Simulation summary

When Au$_3$MoTe$_4$ (P$\bar{4}$3m) (with the lattice vectors of MoCu$_3$Te$_4$) is calculated with r2SCAN meta-GGA, the density of states within about 0.2 eV of the Fermi level is 0.288 states/eV per atom, the spin polarisation near the Fermi level is 97.07 % and the largest spin moment on one atom is 1.067 μB.
When PtVSe4 (#12) is calculated with rMGGAC, the density of states within about 0.2 eV of the Fermi level is 0.417 states/eV per atom, the spin polarisation near the Fermi level is 65.77 % and the largest spin moment on one atom is 1.613 μB.
When HfWAg (P4/nmm) is calculated with r2SCAN meta-GGA, the density of states within about 0.2 eV of the Fermi level is 0.428 states/eV per atom.
We ran HSE06 hybrid DFT on AlInMo$_4$C$_2$ (P$\bar{6}$m2) and found that its density of states within about 0.2 eV of the Fermi level is 0.410 states/eV per atom.
We ran r2SCAN-L on TiMn2S6 (C2/m) (at 4 GPa) and found that its density of states within about 0.2 eV of the Fermi level is 0.259 states/eV per atom, its spin polarisation near the Fermi level is -15.77 % and its largest spin moment on one atom is 2.711 μB.
When Ti2AlC MAX phase (P63/mmc) is calculated with MS-PBEl, the density of states within about 0.2 eV of the Fermi level is 0.330 states/eV per atom.
When Rh$_3$ScZr$_2$ (Immm) is calculated with vdW-DF, the density of states within about 0.2 eV of the Fermi level is 0.616 states/eV per atom.
When HfPd2In (P4/mmm) is calculated with DFT (PBEsol), the density of states within about 0.2 eV of the Fermi level is 0.568 states/eV per atom, the shear modulus (Hill average) is 31.94 GPa, the Young's modulus (Hill average) is 89.72 GPa, the elastic constant C11 is 239.8 GPa, the elastic constant C12 is 97.09 GPa and the elastic constant C13 is 134.9 GPa.
When PbHgCu$_2$Se$_2$Te$_2$ (C2) (uniaxially strained by -3% along [001], zero transverse strain) is calculated with r2SCAN meta-GGA, the density of states within about 0.2 eV of the Fermi level is 0.222 states/eV per atom, the energy relative to the unstrained cell is 5.504 meV/atom and the uniaxial stress, positive in tension is -2.011 GPa.
When Ir$_3$Sc$_4$ (R$\bar{3}$m) is calculated with SCAN+rVV10, the density of states within about 0.2 eV of the Fermi level is 0.592 states/eV per atom.
We ran DFT (PBEsol) on Ni2AgCu4 (Imm2) and found that its density of states within about 0.2 eV of the Fermi level is 0.560 states/eV per atom.
We ran DFT (PBEsol) on InPd$_6$Sb (P4/mmm) and found that its density of states within about 0.2 eV of the Fermi level is 0.327 states/eV per atom.
We ran OFR2 on CuRuCaSi$_2$ (I$\bar{4}$m2) (-0.5% biaxial strain parallel to (001)) and found that its density of states within about 0.2 eV of the Fermi level is 0.542 states/eV per atom, its energy relative to the unstrained cell is 0.527 meV/atom and its mean in-plane stress, positive in tension is -0.786 GPa.
We ran DFT (PBEsol) on LuAuSi (P-6m2) (+2.25% uniaxial strain along [0001], other dimensions held) and found that its density of states within about 0.2 eV of the Fermi level is 0.254 states/eV per atom, its energy relative to the unstrained cell is 3.956 meV/atom and its uniaxial stress, positive in tension is 3.007 GPa.
When CuCoAs (F$\bar{4}$3m) is calculated with r2SCAN meta-GGA, the density of states within about 0.2 eV of the Fermi level is 0.858 states/eV per atom, the mean Fermi velocity is 4.396 10⁵ m/s, the shear modulus (Hill average) is 31.74 GPa, the Young's modulus (Hill average) is 88.98 GPa, the elastic constant C11 is 175.5 GPa and the elastic constant C12 is 138.4 GPa.
We ran HSE06 hybrid DFT on CrMn$_2$SiS$_6$ (R3) and found that its density of states within about 0.2 eV of the Fermi level is 0.209 states/eV per atom, its spin polarisation near the Fermi level is 100 % and its largest spin moment on one atom is 4.340 μB.